Computed values

## CdSnSBr2 (Cmcm)
r²SCAN+rVV10 results
E_above_hull: 0.0 meV/atom
cohesive energy (E_coh): 3.01 eV atom⁻¹
D_calc: 5.19 g cm⁻³
SOC-corrected formation energy: -0.835 eV atom⁻¹
expt.: CdSnSBr2 (orthorhombic): density = 5.227 g/cm³ (calculated from X-ray cell)

## TlCuZrTe2Se (Cmcm)
r²SCAN+rVV10 results
DOS-weighted average of E − E_VBM over occupied Zr 4d states: -3.14 eV
occupation n_5s per Te atom: 1.8
DOS-weighted average of E − E_VBM over occupied Te 5s states: -11.42 eV
occupation n_5p per Te atom: 4.5
DOS-weighted average of E − E_VBM over occupied Te 5p states: -2.84 eV
occupation n_4p per Se atom: 4.7

## Pd1 Zn5 (No. 65)
DFT-r2SCAN results
stiffness matrix element C44: 62.3 GPa
stiffness matrix element C55: 72.5 GPa
stiffness matrix element C66: 54.1 GPa

## O1 P1 Rh1 U1 (No. 129)
DFT-r2SCAN results
U-site μ_spin magnitude (incl. SOC): 1.68 μB
total spin magnetization with SOC: 2.06 μB per formula unit

## C15 LaPt2 (Fd-3m)
DFT-r2SCAN results
Fermi-level DOS projected onto La 5d orbitals (per eV per La atom): 0.30
Fermi-level DOS projected onto La 4f orbitals (per eV per La atom): 0.058
Fermi-level DOS projected onto Pt 5d orbitals (per eV per Pt atom): 0.13

## NaY2TaO6 (R3)
DFT-r2SCAN results
Ta quadrupolar coupling constant CQ (absolute value): 471 MHz
highest Ta NQR frequency: 101 MHz

## Co2 Ni3 (No. 166)
DFT-r2SCAN results
Fermi-level DOS projected onto Co 3d orbitals (per eV per Co atom): 0.96
Fermi-level DOS projected onto Ni 3d orbitals (per eV per Ni atom): 0.82

## Ba1 Bi12 Ni4 (No. 204)
r²SCAN+rVV10 results
unscreened free-carrier plasma energy ħω_p: 3.88 eV
lowest-energy plasmon: 14.23 eV
plasmonic FOM (−Re ε/Im ε) at 633 nm: 0.41
total solar absorptance of an opaque surface: 34 %
daylight transmittance of a 10 nm film: 19 %
average interband contribution to Im(ε) in the 800–2500 nm range: 47

## V6CoAu (Pm-3)
DFT-r2SCAN results
average Bader volume of V: 11.4 Å³
average Bader volume of Co: 16.6 Å³
average Bader volume of Au: 21.7 Å³

## Al2 C1 Nb3 (No. 213)
DFT-r2SCAN results
density of states at the Fermi level: 0.29 per eV per atom

## C6H8AgBrN2 (No. 14)
r²SCAN+rVV10 results
stiffness matrix element C11: 20.1 GPa
stiffness matrix element C12: 13.7 GPa
stiffness matrix element C13: 16.6 GPa
stiffness matrix element C22: 20.9 GPa
stiffness matrix element C23: 12.3 GPa
stiffness matrix element C33: 27.2 GPa

## F4 In1 Tl1 (No. 15)
DFT-r2SCAN results
average QTAIM charge of Tl: 0.89 e
average QTAIM charge of In: 2.21 e
average QTAIM charge of F: -0.77 e

## N1 Ti4 Zr1 (No. 15)
DFT-r2SCAN results
unscreened free-carrier plasma energy ħω_p: 1.74 eV
minimum unscreened plasma energy over polarizations: 1.47 eV
lowest-energy plasmon: 16.44 eV
total solar absorptance of an opaque surface: 41 %
daylight transmittance of a 10 nm film: 20 %
spectral width of the hyperbolic regime: 0.00 eV

## Bi1 Ca2 Nd1 O6 (No. 146)
r²SCAN shifted to the HSE06 gap results
real part of the refractive index at 589 nm with the electric field perpendicular to c: 2.08
refractive index nc at 589 nm: 2.03

## Ni3Pd2Pt (P-1)
DFT-r2SCAN results
spontaneous magnetization: 0.53 T
Fermi-level spin polarization: -68 %

## Rb2Cu(SO4)2·6H2O (No. 14)
DFT-r2SCAN results
stiffness matrix element C44: 9.8 GPa
stiffness matrix element C55: 16.5 GPa
stiffness matrix element C66: 6.9 GPa
stiffness matrix element C15: -7.2 GPa
stiffness matrix element C25: 1.2 GPa
stiffness matrix element C35: -3.3 GPa